DFT results

hybrid DFT (HSE06) predicts that Nb on Hf's site next to interstitial F in monoclinic HfO2 in P21/c (charge -2, spin 1, about C1 symmetry, nucleus: Hf with 7 O at 2.07 to 2.23 Å, 3.47 Å from the atom with the most spin) (remark: hardly checked against measurements for such a metal; the isotropic part lacks core polarization) has a smallest-magnitude principal value of the ¹⁷⁷Hf hyperfine tensor of 5.78 MHz, a principal component of A(¹⁷⁷Hf) with the second-largest magnitude of 6.18 MHz and a ¹⁷⁷Hf HFC principal value Aii (greatest in magnitude) of 6.63 MHz.